Calculated properties

rev-vdW-DF2 predicts that the reaction HfCp2Cl2* → HfCpCl2* + (Cp)* on Si-terminated HfSi(210) (axes b < c < a) (remark: DFT didn't follow the whole path) has a hafnium-carbon distance in the activated complex (bond being broken) of 3.27 Å, a magnitude of the imaginary vibrational wavenumber at the saddle point, slab kept rigid of 47 cm-1, a net Bader charge on the adsorbate in the activated complex of -0.61 e and a ΔZPE‡ (forward) of -0.09 eV.